Calculated properties

Q: What does r²SCAN give for Cu2SeTe (P-6m2, no. 187) (+1.6% axial strain along [0001] at fixed cross-section)?
A: The calculated electronic band gap is 0.00 eV.

Task: estimate the PBEsol result for Pt3Cd3Pb2 (Pmm2, no. 25) (using the Pt3Cd3Sn2 cell parameters).
Answer: calculated electronic band gap 0.00 eV

Task: estimate the PBEsol result for wurtzite AlP (at 1.5 GPa).
Answer: static εr 10.6
In experiments on AlP (F-43m) at ambient pressure, the static permittivity is 9.8 (300 K).

Q: What does PBE give for MoCo2As12 (C2/c, no. 15)?
A: The unit-cell edge length a is 17.72 Å, the unit cell dimension b is 6.104 Å, the length of lattice vector c is 11.29 Å and the angle β between the conventional lattice vectors a and c is 116.1 degrees.